Calculations on Nb2NiAs in P21/m with DFT-r2SCAN yield a volume of 15.4 Å³/atom. With DFT-r2SCAN, we obtain for LaFeTeO6 in P-31c a shear modulus of 55 GPa and a Young's modulus of 146 GPa. With DFT-r2SCAN, we obtain for the (111) surface of Pd5InP in #123 a work function of 4.75 eV. With DFT-r2SCAN, we obtain for Ta2VO6 in P42/mnm a density of 8.15 g/cm³, an energy above competing phases of -46 meV/atom and a cohesive energy of 7.15 eV/atom.